Computed values

HSE06-D3(BJ)//r2SCAN+rVV10 with a ωB97M-V cluster correction predicts that the etch step (*Si)3SiBr + H2O(g) → (*Si)2SiBr(OH) + *SiH (H2O breaking the Si-Si back bond) on Si(111) surface with each topmost Si atom bonded to one Br atom (periodic slab with a lateral area of 1.15 nm²) (remark: r2SCAN+rVV10 missed its lab check on barriers; a higher saddle may lie on the way) has an activation barrier (from the adsorbed state) of 2.92 eV and an overall barrier (largest rise from any state to a later one) of 2.92 eV.
HSE06-D3(BJ)//r2SCAN+rVV10 predicts that the reaction O-H* + O-TiCl3* → (O)2TiCl2* + HCl (later ligand exchange; following O-H* + TiCl4 → O-TiCl3* + HCl; the grafted Ti is bonded to one O and two OH of the surface) on hydroxylated hexagonal-phase La2O3 (0001) (OH coverage = 10.0 nm⁻²) (1.20 nm² slab cell) (remark: r2SCAN+rVV10 missed its lab check on barriers; no saddle was found) has an activation barrier of 1.50 eV.
r2SCAN+rVV10 predicts that the etch step H(g) → H (on the site's neighbour Si), with the surface's Si-Si parted (the first reaction of H• near the Ge-Si back bond of (*Ge)(*Si)(*SiH)GeH) on Si0.5Ge0.5(100)-(2×1), with one H on each dimer atom (near the site: one Si that starts bonded to Si at 2.34, Si at 2.36, Si at 2.39 and Ge at 2.40 Å, 1.22 nm² cell) (remark: this method missed its lab check on barriers; another bond may react more easily; no saddle was found; one random arrangement of the alloy; semilocal DFT tends to lower or remove radicals' barriers) has an activation barrier (from the start of the path) of 0.00 eV.
r2SCAN+rVV10 gives the etch step (*Ge)2GeBr2 + HCl(g) → (*Ge)GeBr2Cl + *GeH (HCl breaking the Ge-Ge back bond; once the site has reacted with 1 Br2) on Ge(100)-(2×1), with one Br on each dimer atom (1.28 nm² cell) (remark: this method missed its lab check on barriers; includes the strain of a crowded layer; one ligand starts as a bridge to another atom; other bonds change too) an activation barrier (from an intermediate) of 1.26 eV, a transition-state energy (relative to the separated reactants) of 0.97 eV, a reverse barrier of 1.25 eV and an overall barrier (largest rise from any state to a later one) of 1.26 eV.
RPBE//r2SCAN+rVV10 gives the ligand transfer F* + SiF3Cl → Cl* + SiF4, which hands Cl to a top Ga atom (originally bonded to 3 F and 2 O) on fluorinated β-Ga2O3(010) with 11.6 F/nm² (lateral cell area of 1.37 nm²) (remark: r2SCAN+rVV10 missed its lab check on barriers; the barrier may be largely the molecule's release from another site; the surface is metastable, as it has a lower form) an activation barrier (from the adsorbed state) of 0.52 eV, a transition-state energy (relative to the separated reactants) of 0.96 eV and a reverse barrier (from the adsorbed products) of 0.24 eV.
ωB97M-V//r2SCAN+rVV10 with a CCSD(T) cluster correction predicts that the reaction O-Si(nPr)Cl2* + H2O → O-Si(nPr)Cl(OH)* + HCl (co-reactant's ligand exchange; following O-H* + Si(nPr)Cl3 → O-Si(nPr)Cl2* + HCl; the grafted Si is bonded to one O of the surface) on hydroxylated α-cristobalite SiO2(101) with 4.9 single silanols per nm² (1.63 nm² slab cell) (remark: r2SCAN+rVV10 missed its lab check on barriers) has an activation barrier (largest rise from a minimum to a saddle) of 0.72 eV, a transition-state energy (relative to the separated reactants) of 0.19 eV and a reverse barrier (largest rise from a minimum to a saddle) of 0.86 eV.
rev-vdW-DF2//r2SCAN+rVV10 predicts that the etch step (*As)(*Br)InBr2 → the surface without it + InBr3(g) (InBr3 leaving; once the site has reacted with 3 Br2) on clean InAs(110) surface (lateral cell area of 1.57 nm²) (remark: not checked against measurements; a lower path may exist; no saddle was found) has an activation barrier of 1.20 eV.
HSE06-D3(BJ)//r2SCAN+rVV10 predicts that the reaction PH2C(CH3)3(g) → PHC(CH3)3* + H* (dissociative adsorption; PHC(CH3)3 goes to the Ga atom and H to the As atom) at two bonded surface atoms (bare Ga and bare As) on clean GaAs (110) (1.35 nm² slab cell) (remark: r2SCAN+rVV10 missed its lab check on barriers) has an activation barrier (from the adsorbed state) of 1.54 eV, a transition-state energy (relative to the separated reactants) of 0.12 eV and a reverse barrier of 0.94 eV.
HSE06-D3(BJ)//r2SCAN+rVV10 predicts that the reaction O-H* + WF6 → O-WF5* + HF (first ligand exchange) on hydroxylated α-Al2O3(0001) (5.1 terminal OH nm⁻², 5.1 bridging OH nm⁻²) (periodic cell with a 1.37 nm² cross section) (remark: r2SCAN+rVV10 missed its lab check on barriers; a lower path may exist) has an activation barrier (from the adsorbed state) of 0.83 eV, a transition-state energy (relative to the separated reactants) of -0.12 eV, a reverse barrier (from the adsorbed products) of 1.63 eV and an overall barrier (largest rise from any state to a later one, desorption included) of 0.92 eV.
r2SCAN+rVV10 predicts that the reaction O-Ti(OEt)3* + H2O → O-Ti(OH)(OEt)2* + EtOH (co-reactant's ligand exchange; following O-H* + Ti(OEt)4 → O-Ti(OEt)3* + EtOH; the grafted Ti is bonded to one O and one OH of the surface) on anatase TiO2(001) with a terminal hydroxyl coverage of 4.7 OH/nm² (1.28 nm² slab cell) (remark: this method missed its lab check on barriers) has an activation barrier (from the adsorbed state) of 0.73 eV, a transition-state energy (relative to the separated reactants) of 0.07 eV, a reverse barrier (from the adsorbed products) of 0.62 eV and an overall barrier (largest rise from any state to a later one, desorption included) of 0.92 eV.
r2SCAN+rVV10 gives the reaction GeH4 → GeH3* + H* (dissociative adsorption) on bare Ta(110) (1.23 nm² cell) (remark: this method missed its lab check on barriers; no saddle was found) an activation barrier (from the start of the path) of 0.00 eV.
RPBE//r2SCAN+rVV10 predicts that the reaction H(g) + CH3* → CH2* + H2(g) (abstraction by a radical) at a surface Si atom on otherwise H-saturated 4H-SiC(0001) (neighbouring Si capped by H, 0.98 nm² simulation cell) (remark: r2SCAN+rVV10 missed its lab check on barriers) has an activation barrier (from the adsorbed state) of 0.28 eV, a transition-state energy (relative to the separated reactants) of 0.37 eV, a reverse barrier (from the adsorbed products) of 0.59 eV and an overall barrier (largest rise from any state to a later one, desorption included) of 0.37 eV.
RPBE//r2SCAN+rVV10 predicts that the reaction SnCl2(g) + H* → SnHCl2* (insertion in a surface bond) at a surface Sn atom next to Ge on H-terminated Ge(001)-(2×1) (2.56 nm² slab cell) (remark: not checked against measurements) has an activation barrier (from the adsorbed state) of 0.97 eV, a transition-state energy (relative to the separated reactants) of 1.11 eV, a reverse barrier of 1.14 eV and an overall barrier (largest rise from any state to a later one) of 1.11 eV.
HSE06-D3(BJ)//r2SCAN+rVV10 gives the reaction Si2H6(g) → Si2H5* + H* (dissociative adsorption; Si2H5 goes to the P atom and H to the Ge atom) at the two atoms of one dimer (bare Ge and bare P) on clean Ge(001)-2x1 (2.56 nm² slab cell) (remark: r2SCAN+rVV10 missed its lab check on barriers; its electronic state is in doubt) an activation barrier (from the adsorbed state) of 0.42 eV, a transition-state energy (relative to the separated reactants) of -0.29 eV and an overall barrier (largest rise from any state to a later one) of 0.42 eV.
rev-vdW-DF2//r2SCAN+rVV10 gives the etch step *Pd + *Cl → PdCl(g) (the Pd is an adatom, and takes Cl from the terrace) on Pd(111) with 1.0 Cl per nm² on its terrace (1.05 nm² cell) (remark: not checked against measurements; its electronic state is in doubt; the saddle may be that of another motion) an activation barrier of 0.08 eV and a reverse barrier (from the adsorbed products) of 0.06 eV.
rev-vdW-DF2//r2SCAN+rVV10 gives the reaction N-SiH(NMe2)2* + N → N-Si(NMe2)2* + NH (hydrogen abstraction by a radical; following N-H* + SiH(NMe2)3 → N-SiH(NMe2)2* + HNMe2; the grafted Si is bonded to one NH of the surface) on (0001)-oriented beta-Si3N4 with surface concentrations of 6.0 NH2/nm2 and 6.0 NH/nm2 (periodic cell with a 1.50 nm² cross section) (remark: not checked against measurements) an activation barrier (from the adsorbed state) of 0.30 eV, a transition-state energy (relative to the separated reactants) of 0.14 eV, a reverse barrier (from the adsorbed products) of 0.09 eV and an overall barrier (largest rise from any state to a later one, desorption included) of 0.45 eV.
RPBE//r2SCAN+rVV10 predicts that the ligand transfer O* + SOCl2 → O-SOCl* + Cl*, which hands Cl to a top Ni atom (originally bonded to 5 O) on clean NiO(100) surface (lateral cell area of 1.38 nm²) (remark: not checked against measurements; a higher saddle may lie on the way; a surface atom is also pulled from its site; the saddle covers only a later part of the step; the saddle may be that of another motion) has an activation barrier (from the adsorbed state) of 0.56 eV.
HSE06-D3(BJ)//r2SCAN+rVV10 predicts that the reaction SiH4(g) → SiH3* + H* (dissociative adsorption; SiH3 goes to the Al atom and H to the N atom) at two top atoms that face each other across a trough (bare Al and bare N) on clean AlN (10-10) (1.23 nm² slab cell) (remark: r2SCAN+rVV10 missed its lab check on barriers) has an activation barrier (from the adsorbed state) of 0.56 eV, a transition-state energy (relative to the separated reactants) of -0.10 eV and a reverse barrier of 1.72 eV.
rev-vdW-DF2 on r2SCAN+rVV10 geometries gives the reaction Ta-N + NH3 → Ta-NH2 + H-N of one molecule with one Ta-N bond in amorphous Ta3N5 (at one 2.04 Å bond picked as typical, with the attacked Ta bonded to 6 N, and the leaving N to 4 Ta at angles of 99°, 112° and 127° to the bond) (remark: barely checked against measurements; a learned potential made the glass; other bonds change too; probably about 0.2 eV too low, to judge by coupled cluster on molecules; the search is unsure in glasses with a metal; includes the molecule's move from another atom, where it may react more easily; the attacked bond doesn't fully break) an activation barrier (from the molecule's lowest state beside the bond) of 3.30 eV.
rev-vdW-DF2 on r2SCAN+rVV10 geometries predicts that the reaction Si-O + HF → Si-F + H-O of one molecule with one Si-O bond in CaMgSi2O6 in non-crystalline form (avg. over 2 typical bond sites) (remark: barely checked against measurements; a learned potential made the glass; probably about 0.2 eV too low, to judge by coupled cluster on molecules; the search is unsure in glasses with a metal; many such bonds gave no path; the molecule may have easier ways to react; includes the molecule's move from another atom, where it may react more easily) has an activation barrier (from the molecule's lowest state beside the bond) of 1.42 eV.
r2SCAN+rVV10 gives the reaction O-H* + (O)2GaMe* → (O)3Ga* + CH4 (later ligand exchange; following O-H* + GaMe3 → O-GaMe2* + CH4 and then O-H* + O-GaMe2* → (O)2GaMe* + CH4; the grafted Ga is bonded to three O of the surface) on hydroxylated monoclinic HfO2(001), with 7.6 bridging OH per nm² (1.06 nm² cell) (remark: this method missed its lab check on barriers; a higher saddle may lie on the way; may be largely strain) an activation barrier of 2.38 eV and a reverse barrier (from the adsorbed products) of 0.86 eV.
r2SCAN on r2SCAN+rVV10 geometries predicts that the reaction Si-N + CH3OH → Si-OCH3 + H-N of one molecule with one Si-N bond in H-containing amorphous SiBCN (8 at.% H, simulated as Si28B24N54C8H10) (at the bond with the lowest TS energy found) (remark: barely checked against measurements; the glass is a bond-switching model; this glass's gap and easiest reactions may be those of defects; probably about 0.2 eV too low, to judge by coupled cluster on molecules) has an activation barrier (from the molecule's lowest state beside the bond) of 0.42 eV.